First-principles data

an isolated pair of neutral Cd and Lu atoms, lowest electronic state found, classical scattering by the repulsive part of the potential, by centre-of-mass energy by scalar-relativistic PBE0 (remark: not checked against measurements) -> momentum-transfer cross section (at 100 eV) 5.24 Å², momentum-transfer cross section (at 300 eV) 3.36 Å², momentum-transfer cross section (at 1000 eV) 1.96 Å², momentum-transfer cross section (at 3000 eV) 1.11 Å²